DFT results

According to LDA, the (111) surface of NiSi2 [Fm-3m] (6.2 Å film) has a workfunction of 4.70 eV. Experiment gives NiSi2 (Fm-3m) a work function of 5.03 eV. At the optB88-vdW level, a (100)-oriented ZrCuSiAs surface [P4/nmm] (5.5 Å film) shows a workfunction of 4.56 eV. At the PBEsol level, a (10$\bar{1}$0)-oriented NbSiC$_2$ surface [P6$_3$mc] (13.7 Å film) shows a workfunction of 3.48 eV. According to r²SCAN, a (11$\bar{2}$0)-oriented SnGe$_4$C surface [P3m1] (3.9 Å film) has a workfunction of 4.60 eV. According to r²SCAN, the (11-20) surface of TaNbC2 [P-6m2] (6.0 Å film) has a workfunction of 3.79 eV. According to PBE+SOC, the (11-20) surface of Sn2PbSi [R3m] (6.7 Å film) has a workfunction of 4.38 eV. According to PBEsol, bismuth-site tin (SnBi) in a sheet of BiSbTe$_3$ (1 in 4) has a workfunction of 5.07 eV. At the PBE level, the (110) surface of NbP [I41md] (3.5 Å film) shows a workfunction of 4.28 eV. According to LDA, a (11$\bar{2}$0)-oriented CoNiSi$_2$As$_2$ surface [R3m] (6.1 Å film) has a workfunction of 4.93 eV. At the PBE level, a (110) slab of CuInAl (about 9 Å thick, with Ga for the outermost In) shows a workfunction of 4.26 eV. According to PBE, a (001)-oriented orthorhombic PdGe surface (12.4 Å film) has a workfunction of 4.45 eV. According to LDA, the (0001) surface of C40 TaSi2 [P6222] (8.7 Å film) has a workfunction of 4.41 eV. Experiment gives TaSi2 (P6222) a work function of 4.71 eV (298 K). At the optB88-vdW level, a (10$\bar{1}$0)-oriented CoNi surface [R$\bar{3}$m] (3.5 Å film) shows a workfunction of 4.46 eV. According to PBE, a (11$\bar{2}$0)-oriented FePd surface [R$\bar{3}$m] (6.8 Å film) has a workfunction of 4.38 eV. At the RPBE level, a (111) slab of Ir (about 11 Å thick, with Ru for the outermost Ir) shows a workfunction of 4.95 eV. According to r²SCAN, a (0001)-oriented dhcp Ag surface (11.8 Å film) has a workfunction of 4.47 eV. Experiment gives Ag (Fm-3m) a work function of 4.3 eV (bulk).